{"formula": "CmPdCuSi2", "sg": "I-4m2", "xc": "r²SCAN", "quadrupole coupling size (Cu) [MHz]": 0.797, "highest NQR line (Cu) [MHz]": 0.403, "field gradient Vzz (Si) [×10²¹ V/m²]": 0.99, "field gradient's asymmetry (Si)": 0.41}
{"formula": "TiRuAs", "sg": "Pnma", "xc": "r²SCAN", "quadrupole coupling size (Ru) [MHz]": 34.9, "highest NQR line (Ru) [MHz]": 10.4, "field gradient Vzz (As) [×10²¹ V/m²]": 2.27, "field gradient's asymmetry (As)": 0.47, "quadrupole coupling size (As) [MHz]": 17.0, "highest NQR line (As) [MHz]": 8.83}